DFT results

PET-OMat-S (machine-learned potential) predicts that LaRh2Ga2 [P4/nmm] has a lowest optical phonon at the zone centre (negative if imaginary) of 28.09 cm⁻¹.